Calculated properties

Ni substituting for Ti at the (011) twin boundary in C54 TiSi2 (0.88 solute atoms per nm², with a the shortest axis and c the longest) was studied in DFT (r2SCAN) (remark: not checked against measurements), where its minimum E_seg with respect to an equivalent bulk TiSi2 site (negative if bound) equals -0.10 eV.